Simulation summary

At the HSE06@PBE level, tetragonal Li$_{2}$ZnCdP$_{2}$ (space group P-4m2) (+2% [100] uniaxial strain) shows a calculated minimum direct energy gap of 1.639 eV.

At the r2SCAN level, trigonal YAl$_{5}$N$_{6}$ (space group P-3m1) shows a calculated band gap of 0.6 eV.

At the HSE06@PBE level, trigonal Ga$_{8}$As$_{7}$P (space group P3m1) ((0001) biaxial strain, ε$_{∥}$ = -2.4%, ε$_{⊥}$ = 0) shows a calculated minimum direct energy gap of 1.658 eV.

At the PBE level, monoclinic InAl$_{2}$BN$_{4}$ (space group Pm) shows a reciprocal of the direction-averaged inverse hole effective mass of 0.729 m_0.